Computed values

We ran PBE on an O self-interstitial in monoclinic CsRb₃Zn₂O₄ in Cm, #8 and found that its interstitial oxygen binding energy is 0.43 eV, its relaxation volume of one O interstitial is 30.4 Å^3 and its O-induced change in net cell magnetic moment (one atom added) is 0.00 μ_B. We ran PBE on monoclinic Sr₂Ta₃N₆ in C2/m, #12 and found that its computed energy gap is 0.00 eV. We ran HSE06 on Zr6CI12 in R-3 and found that its computed energy gap is 0.62 eV. When beryllium-doped GaSb with a dopant concentration of 10^18.85 cm⁻³, annealed at 500 °C after growth at 625 °C, an anion share of 1 and a hydrogen partial pressure of 10^−3 bar is calculated with VASP (PBEsol with hybrid band edges) (remark: in holes, at the solubility limit), the log₁₀(doping limit/cm⁻³) is 20.03.